Calculations on PbGeTe6 (P4/mmm) (+0.8% isotropic strain within the (110) plane) with MACE-MPA-0 (machine-learned potential) yield a strain energy E_s of 0.824 meV/atom and an average in-plane normal stress (+ tensile, − compressive) of 0.509 GPa.

Calculations on CaGa4O7 (C2/c) (uniaxially strained by +1% along [010]) with r2SCAN meta-GGA yield a strain energy E_s of 0.504 meV/atom and a uniaxial stress (tension positive) of 1.213 GPa.

Calculations on Pb2TiBiSe6 (R-3) (-3% biaxial strain in the (0001) plane, other dimensions held) with SevenNet-l3i5 (machine-learned potential) yield a strain energy E_s of 9.362 meV/atom and an average in-plane normal stress (+ tensile, − compressive) of -1.999 GPa.

With DFT (PBEsol), we obtain for SnGe4Se3Te2 (I4mm) (+2% biaxial strain in the (110) plane) a strain energy E_s of 7.339 meV/atom and an average in-plane normal stress (+ tensile, − compressive) of 2.324 GPa.

With LDA+SOC, we obtain for ordered ZrAuAl0.25Ga0.75 (P-43m) (uniaxial [001] strain of +3%, laterally clamped) a strain energy E_s of 10.34 meV/atom and a uniaxial stress (tension positive) of 5.434 GPa.

Calculations on NaAgBaFeV2O8 (P3m1) (-1% biaxial strain in the (0001) plane) with r2SCAN meta-GGA yield a strain energy E_s of 1.813 meV/atom and an average in-plane normal stress (+ tensile, − compressive) of -2.134 GPa.

With PET-OMAD-S (machine-learned potential), we obtain for scheelite SrWO4 ((110) plane strained biaxially by -3.6%, remaining dimensions unchanged) a strain energy E_s of 20.39 meV/atom and an average in-plane normal stress (+ tensile, − compressive) of -6.759 GPa.

With PET-OMat-S (machine-learned potential), we obtain for omega-phase Ti (strained +3.6% in shear between [11-20] and [1-100]) a strain energy E_s of 3.801 meV/atom and a σ_shear of 1.979 GPa.

Calculations on ordered Zr2Te2.5S0.5 (C2/m) (-1.5% isotropic strain within the (010) plane) with DFT (PBEsol) yield a strain energy E_s of 5.198 meV/atom and an average in-plane normal stress (+ tensile, − compressive) of -2.208 GPa.

With Vashishta (force field), we obtain for SiC (P3m1) (uniaxially strained by -2% along [1-100]) a strain energy E_s of 4.366 meV/atom and a uniaxial stress (tension positive) of -6.735 GPa.

Calculations on ordered Zn0.6Cd0.2Hg0.2Se0.2Te0.8 (Pm) (uniaxially strained by +3% along [010]) with SevenNet-l3i5 (machine-learned potential) yield a strain energy E_s of 3.455 meV/atom and a uniaxial stress (tension positive) of 1.194 GPa.

With SevenNet-l3i5 (machine-learned potential), we obtain for DyCu2Si2 (I4/mmm) (uniaxially strained by +1% along [001]) a strain energy E_s of 0.538 meV/atom and a uniaxial stress (tension positive) of 1.101 GPa.

With PET-OMAD-S (machine-learned potential), we obtain for CaCu2O3 (Pmmn) (uniaxially strained by +1.5% along [100]) a strain energy E_s of 1.156 meV/atom and a uniaxial stress (tension positive) of 2.124 GPa.

With BEEF-vdW, we obtain for Ge6Se5Te (C2/m) (uniaxially strained by -1% along [010]) a strain energy E_s of 0.576 meV/atom and a uniaxial stress (tension positive) of -0.710 GPa.

Calculations on Co3PtNi2 (I41/amd) ((001) plane strained biaxially by +2.4%, remaining dimensions unchanged) with EAM (force field) yield a strain energy E_s of 15.51 meV/atom and an average in-plane normal stress (+ tensile, − compressive) of 8.547 GPa.

With PET-OMAD-S (machine-learned potential), we obtain for Sc6Zr3SO2 (C2/m) (strained +6.75% in shear between [001] and [010]) a strain energy E_s of 10.05 meV/atom and a σ_shear of 2.696 GPa.